## antiparallel bilayer of BN in Ab Ac stacking, sites labeled bottom to top, uppercase for anions and lowercase for cations
HSE06-D3(BJ) on r2SCAN+rVV10 geometries results
remark: not checked against measurements; sensitive to the layer spacing, which this method didn't relax
energy relative to Ab Ba stacking: 20.69 meV per unit cell

## the gas-phase oxidative addition Pt(CH3)2(cod) + CH3OH → PtH(CH3O)(CH3)2(cod), cod: 1,5-cyclooctadiene
ωB97M-V//ωB97X-D3(BJ) results
Eckart tunneling correction factor for the highest transition state at 100 °C: 1.7
Eckart tunneling correction factor for the highest transition state at 200 °C: 1.4
Eckart tunneling correction factor for the highest transition state at 300 °C: 1.2
Eckart tunneling correction factor for the highest transition state at 400 °C: 1.2

## ZrO2 in the monoclinic P21/c phase with cation-site fractions of 6.25% Al and 6.25% Ga and a compensating O-site vacancy fraction of 3.12%, zero stress, one Zr28Al2Ga2O62 special quasirandom structure (SQS)
LDA results
remark: not checked against measurements
shortest lattice parameter of the pseudocubic cell: 5.061 Å
intermediate pseudocubic lattice parameter: 5.118 Å
longest pseudocubic lattice parameter: 5.242 Å

## Cu (Fm-3m), vacancy-mediated cobalt diffusion, substituting for Cu, as a complex with a vacant Cu site
optB86b-vdW on r2SCAN geometries results
remark: not checked against measurements
Em (3D): 0.94 eV
highest saddle-point energy for solute jumps, relative to the most stable solute–vacancy pair: 0.94 eV
solute–vacancy binding enthalpy at 0 K (positive when the pair is bound): 0.03 eV

## the aqueous cleavage of the Si-N bond of Si(NH2)3-NH2 (a cluster model of silicon nitride) by OH⁻ with N(CH3)4⁺, 3 further explicit waters, etchant at 1 mol/L, its parts already together, associative path
ωB97M-V/SMD//B3LYP-D4 results
remark: this method missed its lab check
electronic energy change on forming the reactant complex from the isolated reactants: -40.4 kJ/mol
ΔE_elec of TS1 (Si-O formation) vs. separated reactants: 5.5 kJ/mol
electronic energy change from the separated reactants to the first intermediate (adduct): -37.0 kJ/mol
ΔE(TS2, H transfer) relative to separated reactants: -33.0 kJ/mol
relative electronic energy of the second intermediate (adduct, separated reactants set to zero): -57.0 kJ/mol
third-step (Si–N bond scission) transition-state electronic energy relative to the reactants at infinite separation: -54.8 kJ/mol

## β-phase Si3N4 (0001) surface with areal densities of 6.0 NH2/nm² and 6.0 NH/nm², band of the antisymmetric Mo-F stretch of F bonded to Mo (2 modes per cell) at the reacting site after the step N-MoF5* + N2H4 → N-MoF4(NHNH2)* + HF (earlier: MoF6 binds at N-H and loses F as HF; one surface proton had also moved), simulation cell of 1.5 nm²
PBEsol results
remark: not checked against measurements; the product may have lower forms; less sure, as it couples to atoms that were held
surface-normal component of the infrared intensity per cell: 90 km/mol

## clean Mo(110) single-crystal surface, ordered monolayer of the carboxylic acid C13H26O2 (R-COOH → RCOO* + ½ H2, R = dodecyl), areal density 3.58 nm⁻², 1-molecule supercell
optB88-vdW on rev-vdW-DF2 geometries results
remark: this kind of calculation missed its lab check; such changes were mostly too negative; noisy by about 0.05 eV; a carboxylate has bent over, and binds through its carbon too
work function change upon coating: -0.87 eV

## F + Hf system (two neutral atoms in free space), unrestricted formalism, lowest electronic state obtained
scalar-relativistic ωB97M-V results
remark: unlike r2SCAN's
number of spin-up minus spin-down electrons with the atoms 0.8 Å apart: 3